Computed values

formula	symmetry	case	observed	method	remark	formation energy per atom [eV atom⁻¹]
tetragonal Cd4ZnSe5	I-4m2	-	-	WC	doubtful: it includes the strain energy of another functional's geometry	-0.59
rhombohedral Sc4In3N7	R-3m	R-3m-type order, 43% pairs of dissimilar atoms	-	PBE	-	-0.93
hexagonal AgZnN	P63/mmc	-	-	PBEsol	-	0.51
orthorhombic ScTaO4	Cmc21	-	-	r2SCAN	-	-3.36
Zn3SiS	P3m1	-	-	PBEsol	-	-0.07
AuCuSn2	Imm2	-	-	SevenNet-0 (machine-learned potential)	-	-0.11
Hf2ZrGeO8	Cmmm	-	-	MACE-MPA-0 (machine-learned potential)	-	-3.12
In4AlN5	R3m	-	-	rev-vdW-DF2	-	-0.26
hexagonal CoRhAs	P-62m	-	-	PET-OMat-S (machine-learned potential)	-	-0.15
hexagonal GeSb2Te4	R-3m	-	formation enthalpy -0.1172 eV/atom (layered tetradymite-like, 298 K, silver-saturated, extrapolated from 455-505 K, EMF of galvanic cells)	rev-vdW-DF2	-	-0.01
orthorhombic HfTi2N3	Immm	-	-	SevenNet-0 (machine-learned potential)	-	-1.80
tetragonal MgSnO2	P4mm	-	-	LDA	-	-1.82